First-principles data

When As on Ga's site near the interface of Al2O3 on As-terminated GaAs(001) (2.5 Å into the GaAs from interface 2, the lower As-terminated (001) face of GaAs against Al2O3, at a site bonded to 4 As) is calculated with HSE06 (remark: one site in one model; this method missed its lab check), the transition level above valence band of GaAs (+2/0) is 0.12 eV, the transition level below conduction band of GaAs (+2/0) is 1.13 eV, the transition level above valence band of amorphous Al2O3 (+2/0) is 3.78 eV and the transition level below conduction band of amorphous Al2O3 (+2/0) is 1.66 eV.